Calculated properties

Crystal, Space group, System, Theory, Remark, Result
Y2Ni3Cu, "P63/mmc, hexagonal", -, DFT (LDA), -, density of states N(E) averaged over approximately EF ± 0.4 eV 0.608 states/eV per atom
Y6TaNbO14, "C2, monoclinic", -, DFT-r2SCAN, -, average volume per atom 13 A^3/atom
ScNi6P4, "P-6m2, hexagonal", "neutral P-site vacancy (V_P) (9-fold site), 33-atom supercell, elemental reference states", DFT-HSE06, doubtful: it includes the strain energy of another functional's geometry, defect formation enthalpy ΔHf 2.3 eV
MgIn2Se4, Fd-3m, "neutral In vacancy, 28-atom cell", DFT-r2SCAN, -, mean outward relaxation of the nearest neighbours around the defect -0.016 Å; maximum displacement of a host atom from its unrelaxed position 0.167 Å
RbCaBrI2, "P21/m, monoclinic", -, r²SCAN+SOC, -, direction-averaged hole mass mh (harmonic mean) 1.354 m_0
BaMg2Sb2, I4/mmm, "Ca substituting for Mg, 1 in 18", HSE12, -, calculated largest eigenvalue gap in the neighborhood of the Fermi level 1.057 eV; calculated E_gap (HOMO-LUMO) 1.057 eV
ZrPtSi2, "P21/m, monoclinic", "neutral Pt-site vacancy (V_Pt), 32 atoms per supercell", r²SCAN+D3(BJ)-ATM+SOC, -, density of states N(E) averaged over approximately EF ± 0.4 eV 0.275 states/eV per atom
Cs2TaBr2Cl2I2, Fmmm, -, MACE-MPA-0 (machine-learned potential), -, average volume per atom 41 A^3/atom
SnGe2Se2Te, "P3m1, trigonal", -, EV93, -, calculated largest eigenvalue gap in the neighborhood of the Fermi level 0.421 eV; calculated E_gap (HOMO-LUMO) 0.421 eV
MgCdHg3S5(11-20) surface, "R3m, rhombohedral", t_film = 8.3 Å, PBEsol+D3, -, calculated bandgap energy 1.5 eV
Pt3PdCoNiSi6, "Pm, monoclinic", -, SOGGA, -, calculated bandgap energy 0.0 eV
MnIr7, I4/mmm, "neutral Ir vacancy (site 3 of 3), 32-atom cell", DFT-r2SCAN, -, density of states N(E) averaged over approximately EF ± 0.4 eV 0.888 states/eV per atom; net magnetic moment of the simulation cell (spin only) 0.000 μB; maximum spin magnetic moment on a single atom 3.790 μB
ordered Zr0.5Ti0.5Mn2, -, "slab model of the (10-10) surface, roughly 12 angstroms thick", DFT-PBEsol, -, electron work function 3.7 eV
CsNa2TaS4(100) surface, "I-42m, tetragonal", t_film = 10.8 Å, r²SCAN+SOC, doubtful: it includes the strain energy of another functional's geometry, surface formation energy 0.3 J m⁻²
V2NiCu(110) surface, "P4/mmm, tetragonal", t_film = 3.5 Å, DFT-r2SCAN, -, density of states N(E) averaged over approximately EF ± 0.2 eV 1.559 states/eV per atom
Rh2InSi, "P4/mmm, tetragonal", "neutral Si on the In site (Si_In), 32 atoms per supercell", AM05, -, density of states N(E) averaged over approximately EF ± 0.4 eV 0.363 states/eV per atom
MgMnIn4Se8, "R3m, rhombohedral", -, DFT-PBEsol, doubtful, net magnetic moment μ 0.3 Bohr magnetons per atom
Y11ScPd2Ni2, "P1, triclinic", small pair separation, DFT-HSE06, -, calculated E_gap (HOMO-LUMO) 0.000 eV
TaRhCu2Ni2, "Imm2, orthorhombic", -, r²SCAN+rVV10, -, average volume per atom 12 A^3/atom
TaCo3(0001) surface, "P63/mmc, hexagonal", t_film = 8.2 Å, DFT-r2SCAN, -, surface formation energy 2.4 J m⁻²
ScPd2Ga, "P63/mmc, hexagonal", -, PET-OMat-S (machine-learned potential), -, lowest ω_opt(Γ) (< 0 if imaginary) 59.98 cm^-1
LaPd4Ga, "Cmmm, orthorhombic", "substitutional Pb on the Ga site (Pb_Ga), 1 of 6 replaced", DFT-PBEsol, -, density of states N(E) averaged over approximately EF ± 0.4 eV 0.374 states/eV per atom
Y2CuAl7, "P4mm, tetragonal", "neutral Al-site vacancy (V_Al) (site 1 of 5), 30 atoms per supercell", vdW-DF-cx, -, density of states N(E) averaged over approximately EF ± 0.4 eV 0.339 states/eV per atom
Ga5AlSb6, "Pmm2, orthorhombic", -, SCAN0, -, calculated largest eigenvalue gap in the neighborhood of the Fermi level 1.591 eV; calculated E_gap (HOMO-LUMO) 1.591 eV